Computed values

r2SCAN meta-GGA gives GaTa₃N₆ in Pna2₁ a formation enthalpy of -1.0 eV/atom.